Simulation summary

a-InGaZnO4 (cooling rate 270 K/ps), Ga atom (bonded to 4 O; 3.26 Å from the defect) at an O vacancy holding one H (charge -1; as H on metal; the missing O was bonded to 1 In, 1 Ga and 1 Zn; nearest metals Zn at 1.5 Å, Ga at 2.0 Å, In at 2.8 Å, In at 3.2 Å and Ga at 3.3 Å) / r²SCAN (remark: not checked against measurements; a learned potential made the glass; it may ionize in a larger cell; metals trap two of the electrons, and in HSE06 such forms are almost never as stable as charge +1; without the cell's charged background, about 0.2 eV higher per unit of positive charge; with the core hole its sign may differ) / initial-state chemical shift of the Ga 1s binding energy from its mean in the defect-free film: -0.06 eV / initial-state ΔBE(Ga 1s) vs. the same atom without the defect: -0.08 eV
amorphous In-Ga oxide (In:Ga = 3:1), Ga atom (bonded to 5 O; 3.93 Å from the defect) at an O vacancy holding one H (charge -1; as H on metal; the missing O was bonded to 3 In and 1 Ga; nearest metals In at 2.0 Å, Ga at 2.1 Å, In at 2.5 Å, In at 3.3 Å and In at 3.6 Å) / r²SCAN (remark: not checked against measurements; a learned potential made the glass; it may ionize in a larger cell; metals trap two of the electrons, and in HSE06 such forms are almost never as stable as charge +1; includes a lasting rearrangement of the glass; without the cell's charged background, about 0.2 eV higher per unit of positive charge; with the core hole its sign may differ) / initial-state chemical shift of the Ga 1s binding energy from its mean in the defect-free film: 0.01 eV / initial-state ΔBE(Ga 1s) vs. the same atom without the defect: 0.02 eV
amorphous In-Ga oxide (In:Ga = 2:1), Ga atom (bonded to 5 O; to 6 O without the defect; 2.13 Å from the defect) at an O vacancy (charge +2; the missing O was bonded to 1 In and 2 Ga; nearest metals Ga at 2.1 Å, In at 2.4 Å, Ga at 2.6 Å, In at 3.3 Å and In at 3.3 Å) / r²SCAN (remark: not checked against measurements; a learned potential made the glass; without the cell's charged background, about 0.2 eV higher per unit of positive charge; with the core hole its sign may differ) / initial-state chemical shift of the Ga 1s binding energy from its mean in the defect-free film: 0.32 eV / initial-state ΔBE(Ga 1s) vs. the same atom without the defect: 0.44 eV
amorphous InGaZnO_x (In/Ga/Zn molar ratio 5/1/3), Ga atom (bonded to 4 O; 3.85 Å from the defect) at interstitial H (charge -1; as H on metal; nearest metals In at 1.8 Å, In at 2.3 Å, In at 2.4 Å, Zn at 2.7 Å and In at 3.4 Å) / r²SCAN (remark: not checked against measurements; a learned potential made the glass; usually not the lowest form at this charge; includes a lasting rearrangement of the glass; without the cell's charged background, about 0.2 eV higher per unit of positive charge; with the core hole its sign may differ) / initial-state chemical shift of the Ga 1s binding energy from its mean in the defect-free film: -0.50 eV / initial-state ΔBE(Ga 1s) vs. the same atom without the defect: 0.04 eV
amorphous gallium-zinc oxide (5:1 Ga:Zn), Ga atom (bonded to 4 O; 3.06 Å from the defect) at interstitial H (charge -1; as a hydroxyl; nearest metals Zn at 2.4 Å, Ga at 2.4 Å, Ga at 2.9 Å, Ga at 3.1 Å and Ga at 3.6 Å) / r²SCAN (remark: not checked against measurements; a learned potential made the glass; metals trap two of the electrons, and in HSE06 such forms are almost never as stable as charge +1; includes a lasting rearrangement of the glass; without the cell's charged background, about 0.2 eV higher per unit of positive charge; with the core hole its sign may differ) / initial-state chemical shift of the Ga 1s binding energy from its mean in the defect-free film: 0.04 eV / initial-state ΔBE(Ga 1s) vs. the same atom without the defect: 0.03 eV
amorphous indium-gallium oxide (1:5 In:Ga), Ga atom (bonded to 5 O; to 6 O without the defect; 2.17 Å from the defect) at an O vacancy (charge +2; the missing O was bonded to 3 Ga; nearest metals Ga at 1.7 Å, Ga at 2.1 Å, Ga at 2.2 Å, Ga at 2.4 Å and Ga at 3.2 Å) / r²SCAN (remark: not checked against measurements; a learned potential made the glass; without the cell's charged background, about 0.2 eV higher per unit of positive charge; with the core hole its sign may differ) / initial-state chemical shift of the Ga 1s binding energy from its mean in the defect-free film: -0.24 eV / initial-state ΔBE(Ga 1s) vs. the same atom without the defect: 0.16 eV
amorphous In-Ga-Zn oxide (In:Ga:Zn = 1:3:2), Ga atom (bonded to 4 O; 3.05 Å from the defect) at interstitial H (charge -1; as a hydroxyl; nearest metals Ga at 2.4 Å, In at 2.7 Å, In at 2.8 Å, Ga at 3.1 Å and Zn at 3.4 Å) / r²SCAN (remark: not checked against measurements; a learned potential made the glass; metals trap two of the electrons, and in HSE06 such forms are almost never as stable as charge +1; without the cell's charged background, about 0.2 eV higher per unit of positive charge; with the core hole its sign may differ) / initial-state chemical shift of the Ga 1s binding energy from its mean in the defect-free film: -0.18 eV / initial-state ΔBE(Ga 1s) vs. the same atom without the defect: 0.21 eV
Ga2O3 in the amorphous phase, Ga atom (bonded to 5 O; 3.98 Å from the defect) at interstitial H (charge -1; as a hydroxyl; nearest metals Ga at 2.4 Å, Ga at 2.7 Å, Ga at 3.6 Å, Ga at 3.7 Å and Ga at 3.7 Å) / r²SCAN (remark: not checked against measurements; a learned potential made the glass; metals trap two of the electrons, and in HSE06 such forms are almost never as stable as charge +1; without the cell's charged background, about 0.2 eV higher per unit of positive charge; with the core hole its sign may differ) / initial-state chemical shift of the Ga 1s binding energy from its mean in the defect-free film: -0.46 eV / initial-state ΔBE(Ga 1s) vs. the same atom without the defect: 0.01 eV
amorphous InGaZnO_x (In/Ga/Zn molar ratio 4/1/1), Ga atom (bonded to 5 O; 3.62 Å from the defect) at interstitial H (charge -1; as a hydroxyl; nearest metals In at 2.6 Å, In at 2.6 Å, Zn at 2.7 Å, In at 2.8 Å and In at 2.8 Å) / r²SCAN (remark: not checked against measurements; a learned potential made the glass; metals trap two of the electrons, and in HSE06 such forms are almost never as stable as charge +1; without the cell's charged background, about 0.2 eV higher per unit of positive charge; with the core hole its sign may differ) / initial-state chemical shift of the Ga 1s binding energy from its mean in the defect-free film: -0.18 eV / initial-state ΔBE(Ga 1s) vs. the same atom without the defect: -0.09 eV
amorphous Ga-Zn oxide (Ga:Zn = 1:1), Ga atom (bonded to 4 O; 2.86 Å from the defect) at an O vacancy holding two H (charge +2; as one H on metal and a hydroxyl; the missing O was bonded to 2 Ga and 2 Zn; nearest metals Ga at 1.8 Å, Zn at 2.6 Å, Zn at 2.9 Å, Ga at 3.0 Å and Zn at 3.1 Å) / r²SCAN (remark: not checked against measurements; a learned potential made the glass; without the cell's charged background, about 0.2 eV higher per unit of positive charge; with the core hole its sign may differ) / initial-state chemical shift of the Ga 1s binding energy from its mean in the defect-free film: -0.10 eV / initial-state ΔBE(Ga 1s) vs. the same atom without the defect: 0.10 eV
amorphous InGaZnO_x (In/Ga/Zn molar ratio 3/1/1), Ga atom (bonded to 4 O; 3.25 Å from the defect) at interstitial H (charge -1; as a hydroxyl; nearest metals Zn at 2.3 Å, Zn at 2.5 Å, In at 2.5 Å, In at 2.8 Å and Ga at 3.0 Å) / r²SCAN (remark: not checked against measurements; a learned potential made the glass; metals trap two of the electrons, and in HSE06 such forms are almost never as stable as charge +1; includes a lasting rearrangement of the glass; without the cell's charged background, about 0.2 eV higher per unit of positive charge; with the core hole its sign may differ) / initial-state chemical shift of the Ga 1s binding energy from its mean in the defect-free film: 0.44 eV / initial-state ΔBE(Ga 1s) vs. the same atom without the defect: 0.12 eV
amorphous InGaZnO_x (In/Ga/Zn molar ratio 2/2/1), Ga atom (bonded to 4 O; 3.86 Å from the defect) at interstitial H (charge -1; as H on metal; nearest metals Ga at 1.8 Å, Zn at 1.9 Å, In at 2.0 Å, Ga at 3.3 Å and Zn at 3.7 Å) / r²SCAN (remark: not checked against measurements; a learned potential made the glass; usually not the lowest form at this charge; without the cell's charged background, about 0.2 eV higher per unit of positive charge; with the core hole its sign may differ) / initial-state chemical shift of the Ga 1s binding energy from its mean in the defect-free film: 0.11 eV / initial-state ΔBE(Ga 1s) vs. the same atom without the defect: 0.00 eV
amorphous InGaZnO_x (In/Ga/Zn molar ratio 2/1/3), Ga atom (bonded to 4 O; to 5 O without the defect; 2.38 Å from the defect) at an O vacancy (charge 0; the missing O was bonded to 2 In, 1 Ga and 1 Zn; nearest metals In at 1.9 Å, In at 2.2 Å, Ga at 2.4 Å, Zn at 3.0 Å and Zn at 3.4 Å) / r²SCAN (remark: not checked against measurements; a learned potential made the glass; includes a lasting rearrangement of the glass; with the core hole its sign may differ) / initial-state chemical shift of the Ga 1s binding energy from its mean in the defect-free film: 0.01 eV / initial-state ΔBE(Ga 1s) vs. the same atom without the defect: 0.17 eV
amorphous In-Ga-Zn oxide (In:Ga:Zn = 1:2:1), Ga atom (bonded to 4 O; 3.73 Å from the defect) at an O vacancy holding one H (charge +1; as H on metal; the missing O was bonded to 3 In and 1 Ga; nearest metals In at 1.9 Å, In at 2.5 Å, In at 2.6 Å, Ga at 2.7 Å and Zn at 3.0 Å) / r²SCAN (remark: not checked against measurements; a learned potential made the glass; includes a lasting rearrangement of the glass; without the cell's charged background, about 0.2 eV higher per unit of positive charge; with the core hole its sign may differ) / initial-state chemical shift of the Ga 1s binding energy from its mean in the defect-free film: 0.17 eV / initial-state ΔBE(Ga 1s) vs. the same atom without the defect: 0.47 eV
amorphous InGaZnO_x (In/Ga/Zn molar ratio 1/1/2), Ga atom (bonded to 4 O; 3.00 Å from the defect) at interstitial H (charge -1; as a hydroxyl; nearest metals Zn at 2.4 Å, Ga at 2.6 Å, Ga at 2.7 Å, Zn at 3.0 Å and Ga at 3.0 Å) / r²SCAN (remark: not checked against measurements; a learned potential made the glass; metals trap two of the electrons, and in HSE06 such forms are almost never as stable as charge +1; without the cell's charged background, about 0.2 eV higher per unit of positive charge; with the core hole its sign may differ) / initial-state chemical shift of the Ga 1s binding energy from its mean in the defect-free film: 0.40 eV / initial-state ΔBE(Ga 1s) vs. the same atom without the defect: -0.40 eV
amorphous gallium-zinc oxide (2:1 Ga:Zn), Ga atom (bonded to 4 O; 3.62 Å from the defect) at an O vacancy holding one H (charge -1; as H on metal; the missing O was bonded to 2 Ga and 1 Zn; nearest metals Ga at 1.4 Å, Zn at 1.5 Å, Ga at 2.1 Å, Zn at 3.1 Å and Ga at 3.3 Å) / r²SCAN (remark: not checked against measurements; a learned potential made the glass; metals trap two of the electrons, and in HSE06 such forms are almost never as stable as charge +1; without the cell's charged background, about 0.2 eV higher per unit of positive charge; with the core hole its sign may differ) / initial-state chemical shift of the Ga 1s binding energy from its mean in the defect-free film: -0.16 eV / initial-state ΔBE(Ga 1s) vs. the same atom without the defect: 0.04 eV
amorphous InGaZnO_x (In/Ga/Zn molar ratio 1/4/1), Ga atom (bonded to 4 O and 1 H; to 5 O without the defect; 1.90 Å from the defect) at an O vacancy holding one H (charge -1; as H on metal; the missing O was bonded to 3 Ga; nearest metals Ga at 1.8 Å, Ga at 2.0 Å, Ga at 2.3 Å, In at 2.8 Å and Ga at 2.9 Å) / r²SCAN (remark: not checked against measurements; a learned potential made the glass; metals trap two of the electrons, and in HSE06 such forms are almost never as stable as charge +1; includes a lasting rearrangement of the glass; without the cell's charged background, about 0.2 eV higher per unit of positive charge; with the core hole its sign may differ) / initial-state chemical shift of the Ga 1s binding energy from its mean in the defect-free film: 0.71 eV / initial-state ΔBE(Ga 1s) vs. the same atom without the defect: 0.47 eV
amorphous gallium-zinc oxide (1:2 Ga:Zn), Ga atom (bonded to 4 O; 3.73 Å from the defect) at an O vacancy holding one H (charge +1; as H on metal; the missing O was bonded to 2 Ga and 1 Zn; nearest metals Ga at 1.8 Å, Zn at 1.9 Å, Zn at 2.5 Å, Ga at 3.2 Å and Zn at 3.6 Å) / r²SCAN (remark: not checked against measurements; a learned potential made the glass; includes a lasting rearrangement of the glass; without the cell's charged background, about 0.2 eV higher per unit of positive charge; with the core hole its sign may differ) / initial-state chemical shift of the Ga 1s binding energy from its mean in the defect-free film: 0.04 eV / initial-state ΔBE(Ga 1s) vs. the same atom without the defect: -0.17 eV
amorphous InGaZnO_x (In/Ga/Zn molar ratio 1/1/4), Ga atom (bonded to 4 O; 3.00 Å from the defect) at an O vacancy holding one H (charge +1; as H on metal; the missing O was bonded to 1 In and 2 Zn; nearest metals Zn at 1.8 Å, In at 2.0 Å, Zn at 3.0 Å, Zn at 3.1 Å and Ga at 3.1 Å) / r²SCAN (remark: not checked against measurements; a learned potential made the glass; without the cell's charged background, about 0.2 eV higher per unit of positive charge; with the core hole its sign may differ) / initial-state chemical shift of the Ga 1s binding energy from its mean in the defect-free film: 0.11 eV / initial-state ΔBE(Ga 1s) vs. the same atom without the defect: 0.02 eV
amorphous InGaZnO_x (In/Ga/Zn molar ratio 3/2/1), Ga atom (bonded to 4 O; 3.10 Å from the defect) at interstitial H (charge -1; as a hydroxyl; nearest metals Ga at 2.4 Å, In at 2.8 Å, In at 2.9 Å, In at 3.1 Å and Ga at 3.1 Å) / r²SCAN (remark: not checked against measurements; a learned potential made the glass; metals trap two of the electrons, and in HSE06 such forms are almost never as stable as charge +1; includes a lasting rearrangement of the glass; without the cell's charged background, about 0.2 eV higher per unit of positive charge; with the core hole its sign may differ) / initial-state chemical shift of the Ga 1s binding energy from its mean in the defect-free film: 0.26 eV / initial-state ΔBE(Ga 1s) vs. the same atom without the defect: -0.01 eV
amorphous InGaZnO_x (In/Ga/Zn molar ratio 1/3/6), Ga atom (bonded to 4 O; 3.89 Å from the defect) at interstitial H (charge -1; as a hydroxyl; nearest metals Zn at 2.3 Å, Zn at 2.4 Å, Ga at 2.4 Å, Zn at 2.7 Å and Zn at 2.9 Å) / r²SCAN (remark: not checked against measurements; a learned potential made the glass; metals trap two of the electrons, and in HSE06 such forms are almost never as stable as charge +1; without the cell's charged background, about 0.2 eV higher per unit of positive charge; with the core hole its sign may differ) / initial-state chemical shift of the Ga 1s binding energy from its mean in the defect-free film: 0.16 eV / initial-state ΔBE(Ga 1s) vs. the same atom without the defect: -0.12 eV